Calculated properties

With DFT-HSE06, we obtain for InGa₄BAs₆ in P3m1 (lattice fixed to that of InGa₄BP₆) a calculated Eg (direct) of 0.292 eV.
Calculations on MgHgZnSe₃ in P3m1 (biaxial ε∥ = -2%, (11-20) plane) with DFT-HSE06 yield a calculated Eg (direct) of 1.181 eV, a strain energy of 5.734 meV per atom and an avg. in-plane stress (+ = tension) of -1.739 GPa.
Calculations on Li₂TlAlSe₄ in I-4 (biaxial ε∥ = -3%, (001) plane) with MN15-L yield a calculated Eg (direct) of 2.054 eV.
Calculations on LaInF₆ in Fm-3m (biaxial ε∥ = +2%, (001) plane) with WC yield a calculated Eg (direct) of 5.871 eV.